{"formula": "ZnInPS", "sg": "R3m", "xc": "PBEsol", "θD from elastic constants [K]": 310.4}
{"formula": "In6HgTe4", "sg": "P-1", "xc": "PBEsol", "θD from elastic constants [K]": 140.7}